1. amorphous Al2O3 with 7.2 OH per nm², C atom (in CH3; bonded to 3 H, and to Al of the surface) of reacted AlMe3 (split into C2H6Al (on O) and CH3 (on Al)), coverage 0.90 per nm²: r²SCAN+rVV10 (remark: one small patch, and a learned potential made the glass; the surface is metastable, as it has a lower form; other products may be lower) smallest bond length d(C–H) 1.09 Å, largest bond length d(C–H) 1.10 Å, carbon–aluminum bond distance to the surface 1.97 Å, z − z(top heavy atom of the adsorbate-free surface) 0.2 Å
2. clean anatase TiO2(101), C atom (in C3H9Si; bonded to 3 H and Si; one of 3 alike) of the adsorbed product of the step SiMe3(NMe2) → SiMe3* + NMe2*, adsorbed at a surface density of 0.86 × 10¹⁴ per cm²: r²SCAN+rVV10 (remark: the product may have lower forms) smallest bond length d(C–H) 1.09 Å, largest bond length d(C–H) 1.10 Å, r(C-Si) 1.87 Å, z − z(top heavy atom of the adsorbate-free surface) 2.1 Å
3. (2×2)-O_hcp/Ru(0001) at θ_O = 0.25, C atom (bonded to 3 H and C) of intact adsorbed BuNH2, adsorbed at a surface density of 0.99 × 10¹⁴ per cm²: r²SCAN+rVV10 smallest bond length d(C–H) 1.09 Å, largest bond length d(C–H) 1.10 Å, d_C-C 1.52 Å, z − z(top heavy atom of the adsorbate-free surface) 2.9 Å
4. clean (111) surface of iridium, C atom (bonded to 2 H, O and C) of intact adsorbed EtOH, adsorbed at a surface density of 0.98 × 10¹⁴ per cm²: r²SCAN+rVV10 smallest bond length d(C–H) 1.09 Å, largest bond length d(C–H) 1.10 Å, r(C-O) 1.46 Å, d_C-C 1.50 Å, z − z(top heavy atom of the adsorbate-free surface) 3.1 Å
5. clean (110) surface of molybdenum, C atom (bonded to 3 H and N; one of 2 alike) of intact adsorbed HNMe2, adsorbed at a surface density of 0.89 × 10¹⁴ per cm²: r²SCAN+rVV10 smallest bond length d(C–H) 1.09 Å, largest bond length d(C–H) 1.10 Å, r(C-N) 1.48 Å, z − z(top heavy atom of the adsorbate-free surface) 3.2 Å
6. clean β-Ga2O3(010) surface, C atom (in C3H9Si; bonded to 3 H and Si; one of 3 alike) of the adsorbed product of the step SiMe3(NMe2) → SiMe3* + NMe2*, adsorbed at a surface density of 0.73 × 10¹⁴ per cm²: r²SCAN+rVV10 (remark: the surface is metastable, as it has a lower form; the product may have lower forms) smallest bond length d(C–H) 1.09 Å, largest bond length d(C–H) 1.10 Å, r(C-Si) 1.87 Å, z − z(top heavy atom of the adsorbate-free surface) 2.0 Å
7. gaseous tetrakis(dimethylamino)germane (Ge(NMe2)4), C atom (bonded to 3 H and N; one of 8 alike), isolated molecule: r²SCAN+rVV10 smallest bond length d(C–H) 1.09 Å, largest bond length d(C–H) 1.10 Å, r(C-N) 1.45 Å
8. α-cristobalite SiO2(101) with 4.9 single silanols per nm², C atom (in C9H17HfN2O3; bonded to 3 H and N; one of 4 alike) of the adsorbed product of the step O-Hf(C5H5)(NMe2)2* + O3 → O-Hf(NMe2)2(C5H5O3)* (earlier: HfCp(NMe2)3 binds at O-H and loses NMe2 as HNMe2), coverage 0.61 per nm²: r²SCAN+rVV10 (remark: the product may have lower forms) smallest bond length d(C–H) 1.09 Å, largest bond length d(C–H) 1.10 Å, r(C-N) 1.46 Å, z − z(top heavy atom of the adsorbate-free surface) 1.6 Å
9. NH2- and NH-covered beta-phase Si3N4(10-10) (4.5 and 4.5 per nm², respectively), C atom (in C6H18HfN3; bonded to 3 H and N; one of 6 alike) of the adsorbed product of the step N-H* + Hf(NMe2)4 → N-Hf(NMe2)3* + HNMe2, adsorbed at a surface density of 0.76 × 10¹⁴ per cm²: r²SCAN+rVV10 (remark: the product may have lower forms) smallest bond length d(C–H) 1.09 Å, largest bond length d(C–H) 1.11 Å, r(C-N) 1.44 Å, z − z(top heavy atom of the adsorbate-free surface) 1.2 Å
10. hydrogen-passivated Si(100)-2×1 surface with a single H on every dimer atom, C atom (in C2H6Al; bonded to 3 H and Al; one of 2 alike) of the adsorbed product of the step Si-H* + AlMe3 → Si-AlMe2* + CH4, adsorbed at a surface density of 0.85 × 10¹⁴ per cm²: r²SCAN+rVV10 (remark: the product may have lower forms) smallest bond length d(C–H) 1.09 Å, largest bond length d(C–H) 1.10 Å, r(C-Al) 1.95 Å, z − z(top heavy atom of the adsorbate-free surface) 3.6 Å
11. bare TiN(100), C atom (in C9H17HfN2; bonded to 3 H and N; one of 4 alike) of the adsorbed product of the step HfCp(NMe2)3 → Hf(C5H5)(NMe2)2* + NMe2*, coverage 0.86 per nm²: r²SCAN+rVV10 (remark: the program warned about the relaxation's electronic state; the product may have lower forms) smallest bond length d(C–H) 1.08 Å, largest bond length d(C–H) 1.10 Å, r(C-N) 1.46 Å, z − z(top heavy atom of the adsorbate-free surface) 2.9 Å
12. clean surface of InGaZnO4 in the amorphous phase, C atom (in C4H10Al; bonded to 3 H and C; C-C 1.54 Å) of reacted AlEt3 (split into C4H10Al (on O) and C2H5 (on Ga)), adsorbed at a surface density of 0.86 × 10¹⁴ per cm²: r²SCAN+rVV10 (remark: one small patch, and a learned potential made the glass; other products may be lower) smallest bond length d(C–H) 1.09 Å, largest bond length d(C–H) 1.10 Å, z − z(top heavy atom of the adsorbate-free surface) 0.8 Å
13. clean monoclinic HfO2(-111) slab, C atom (bonded to 3 H and N; C-N 1.49 Å) of intact adsorbed SiMe3(NMe2), adsorbed at a surface density of 0.76 × 10¹⁴ per cm²: r²SCAN+rVV10 smallest bond length d(C–H) 1.09 Å, largest bond length d(C–H) 1.10 Å, z − z(top heavy atom of the adsorbate-free surface) 2.3 Å
14. bare W(110), C atom (in C2H5Zn; bonded to 2 H, C and Zn) of reacted ZnEt2 (split into C2H5Zn (on W) and C2H5 (on W)), coverage 0.88 per nm²: r²SCAN+rVV10 (remark: other products may be lower) smallest bond length d(C–H) 1.09 Å, largest bond length d(C–H) 1.10 Å, d_C-C 1.53 Å, r(C-Zn) 1.96 Å, z − z(top heavy atom of the adsorbate-free surface) 4.0 Å
15. bare RuAl(110), C atom (bonded to 3 H and C) of intact adsorbed acetic acid, coverage 1.00 per nm²: r²SCAN+rVV10 smallest bond length d(C–H) 1.09 Å, largest bond length d(C–H) 1.10 Å, d_C-C 1.50 Å, z − z(top heavy atom of the adsorbate-free surface) 3.2 Å
16. clean (111) surface of copper, C atom (bonded to 2 H and 2 C) of intact adsorbed CpH, adsorbed at a surface density of 1.14 × 10¹⁴ per cm²: r²SCAN+rVV10 smallest bond length d(C–H) 1.10 Å, largest bond length d(C–H) 1.11 Å, d_C-C 1.51 Å, z − z(top heavy atom of the adsorbate-free surface) 2.6 Å
17. bare Rh(111), C atom (in C6H18HfN3; bonded to 3 H and N; C-N 1.47 Å; one of 5 alike) of the adsorbed product of the step Hf(NMe2)4 → Hf(NMe2)3* + NMe2*, coverage 1.01 per nm²: r²SCAN+rVV10 (remark: the product may have lower forms) smallest bond length d(C–H) 1.10 Å, largest bond length d(C–H) 1.11 Å, z − z(top heavy atom of the adsorbate-free surface) 2.8 Å
18. gaseous triethoxyphosphine (P(OEt)3), C atom (bonded to 2 H, O and C; one of 3 alike), isolated molecule: r²SCAN+rVV10 smallest bond length d(C–H) 1.09 Å, largest bond length d(C–H) 1.10 Å, r(C-O) 1.44 Å, d_C-C 1.51 Å
19. dimerized (100) surface of Si0.5Ge0.5 with (2×1) periodicity and one hydrogen atom adsorbed on each dimer atom, C atom (in C4H12HfO4; bonded to 3 H and O; C-O 1.40 Å; one of 3 alike) of reacted Hf(OMe)4 (inserted into a surface Ge-Si bond), adsorbed at a surface density of 0.82 × 10¹⁴ per cm²: r²SCAN+rVV10 (remark: one random arrangement of the alloy; other products may be lower) smallest bond length d(C–H) 1.09 Å, largest bond length d(C–H) 1.10 Å, z − z(top heavy atom of the adsorbate-free surface) 3.0 Å
20. bare NiAl (110) substrate, C atom (in CH3; bonded to 3 H, and to Al and 2 Ni of the surface) of reacted ZnMe2 (split into CH3Zn (on Al and Ni) and CH3 (on Al and Ni)), adsorbed at a surface density of 1.08 × 10¹⁴ per cm²: r²SCAN+rVV10 (remark: other products may be lower) smallest bond length d(C–H) 1.10 Å, largest bond length d(C–H) 1.11 Å, carbon–aluminum bond distance to the surface 2.17 Å, minimum C–Ni bond distance to the substrate 2.23 Å, d_max(C–Ni) to the surface 2.24 Å, z − z(top heavy atom of the adsorbate-free surface) 1.6 Å